* AlZn3Ca2 (P6_3/mmc, #194), Mg-for-Zn substitution, 1 in 18: r2SCAN meta-GGA a-axis length 5.638 Å, c 8.796 Å, average distance from the impurity site to the 12 nearest atoms 3.069 Å, lattice volume change on a per-atom basis 1.450 %
* MoCs3O3F3 (R3, #146): HSE06 hybrid DFT calculated widest band gap in the vicinity of the Fermi level 5.695 eV, calculated HOMO-LUMO energy gap ΔEHL 5.695 eV
* Pd2MnO6 (P-31m, #162): r²SCAN+rVV10 electron effective mass m* 0.74 m0
* Pt7Au2 (P-31m), (0001) surface, 20.6 Å film: TM (remark: doubtful: it includes the strain energy of another functional's geometry) surface energy γ 2.00 J m⁻²
* Zr3S2Se4 (C2/m, #12): sX-LDA calculated minimum direct band gap 0.890 eV, hole conductivity effective mass (directional harmonic mean) 0.497 m0
* AlV3 (Fm-3m, #225): DFT-LDA (remark: doubtful: the average over energy may be far from the value at the Fermi level itself, and can even change the other way) density of states within about 0.4 eV of the Fermi energy 1.137 states/eV per atom
* KCN (Pmmn), (001) surface, 5.3 Å film: DFT-LDA calculated band gap 4.91 eV
* ScHfAg (Pnma), (110) surface, 8.5 Å film: HISS calculated band gap 0.00 eV
* PdCoV2 (P4/mmm, #123): WC (remark: doubtful: it includes the strain energy of another functional's geometry) formation energy per atom -0.20 eV/atom
* hexagonal Sb2Te (P-3m1), Be substituting for Sb (site 1 of 3), 1 in 24: r²SCAN+D3(BJ) ΔE_sub 1.13 eV
* L12 InPt3 (Pm-3m, #221), Hg-for-In substitution, 1 in 8: DFT (PBEsol) density of states within about 0.4 eV of the Fermi energy 0.723 states/eV per atom
* CoCu2Sr2O2S2(100) surface (I4/mmm, #139), 7.6 Å film: HSE12 (remark: doubtful) electron affinity (EA) 2.47 eV